Task: estimate the rev-vdW-DF2 result for the band of the antisymmetric N-H stretch of NH2 bonded to two Hf (3 modes per cell) at the reacting site before the step N-H* + HfCl4 → N-HfCl3* + HCl on m-HfO₂(001), aminated, with bridging NH₂ and bridging OH densities of 3.8 and 3.8 per nm² respectively (supercell cross-section 1.1 nm²) (remark: not checked against measurements).
Answer: surface-normal component of the infrared intensity per cell 3.7 km/mol